When theta-Al2O3 in C2/m (+2.4% uniaxial strain along [100]) is calculated with r2SCAN meta-GGA, the distance from Al to its farthest first-shell neighbor is 1.992 Å and the average lateral strain is -0.643 %.

We ran r2SCAN meta-GGA on WAlO₄ in Cmmm (+2% biaxial strain in the (001) plane) and found that its distance from Al to its farthest first-shell neighbor is 1.940 Å and its strain perpendicular to the (001) plane is -1.165 %.

When Al2Te3 in Cc (at 1.5 GPa) is calculated with r2SCAN meta-GGA, the distance from Al to its farthest first-shell neighbor is 2.663 Å and the volume change is -4.750 %.

We ran r2SCAN meta-GGA on ordered Ga₀.₅Al₀.₅BN₂ in Amm2 and found that its distance from Al to its farthest first-shell neighbor is 1.848 Å.